Crystal  Symmetry  System  Theory  Remark  Result
ordered WSe₁.₅S₀.₅  -  nanosheet, +2% biaxial strain in its plane  GGA-PBE  -  energy relative to the unstrained cell 10.97 meV/atom; mean in-plane stress, positive in tension 2.768 N/m
beta-Ga2O3  C2/m  +2% uniaxial strain along [010]  GGA-PBEsol  -  energy relative to the unstrained cell 3.198 meV/atom; uniaxial stress, positive in tension 4.977 GPa
ScInAl₂O₆  R3  +2% biaxial strain in the (11-20) plane, other dimensions held  GGA-PBEsol  doubtful  energy relative to the unstrained cell 9.826 meV/atom
beta-Si3N4  P63/m  +1.2% biaxial strain in the (0001) plane  GFN1-xTB (tight binding)  -  energy relative to the unstrained cell 4.150 meV/atom; mean in-plane stress, positive in tension 4.821 GPa
caesium tetrachloromercurate (Cs₂HgCl₄)  P2₁  +1.6% biaxial strain in the (010) plane, other dimensions held  GGA-PBEsol  -  energy relative to the unstrained cell 0.842 meV/atom; mean in-plane stress, positive in tension 0.318 GPa
SnO  Pmn21  +0.5% biaxial strain in the (010) plane  PBE+D3(BJ)  -  energy relative to the unstrained cell 0.077 meV/atom; mean in-plane stress, positive in tension 0.352 GPa
B3 aluminium phosphide  -  +2.25% biaxial strain in the (001) plane  GGA-PBE  -  energy relative to the unstrained cell 8.013 meV/atom; mean in-plane stress, positive in tension 2.674 GPa
ordered WSe₁.₂₅Te₀.₇₅  Cm  +5.4% shear strain between [100] and [010]  PET-MAD-S 1.6+D3(BJ) (machine-learned potential)  -  energy relative to the unstrained cell 2.186 meV/atom; shear stress 0.523 GPa
In₂GaSb₃  Pm  +1.5% uniaxial strain along [001]  PET-OMat-S (machine-learned potential)  -  energy relative to the unstrained cell 1.534 meV/atom; uniaxial stress, positive in tension 0.967 GPa
Ge3Si  C2/m  +3% uniaxial strain along [001]  MACE-MPA-0 (machine-learned potential)  -  energy relative to the unstrained cell 7.061 meV/atom; uniaxial stress, positive in tension 3.305 GPa
ordered Ge₀.₅Si₀.₅O₂  Cmmm  +3% uniaxial strain along [010], other dimensions held  PET-OMat-S (machine-learned potential)  -  energy relative to the unstrained cell 10.43 meV/atom; uniaxial stress, positive in tension 12.00 GPa
ordered Si₀.₅Ge₀.₅  Pmma  +1% biaxial strain in the (010) plane  GFN1-xTB (tight binding)  -  energy relative to the unstrained cell 2.022 meV/atom; mean in-plane stress, positive in tension 1.397 GPa
InGaAlN₃  P3m1  -2.4% uniaxial strain along [0001]  MACE-MPA-0 (machine-learned potential)  -  energy relative to the unstrained cell 7.663 meV/atom; uniaxial stress, positive in tension -8.081 GPa
HfSiC₂  P6₃mc  +0.8% biaxial strain in the (0001) plane  SevenNet-0 (machine-learned potential)  -  energy relative to the unstrained cell 1.406 meV/atom; mean in-plane stress, positive in tension 2.171 GPa
In₄PAs₂Sb  Amm2  +2.25% shear strain between [001] and [100]  SevenNet-0 (machine-learned potential)  -  energy relative to the unstrained cell 0.805 meV/atom; shear stress 0.377 GPa
Pd₆SiGe₂  P3  +1.6% biaxial strain in the (0001) plane  MACE-MPA-0 (machine-learned potential)  -  energy relative to the unstrained cell 2.087 meV/atom; mean in-plane stress, positive in tension 1.280 GPa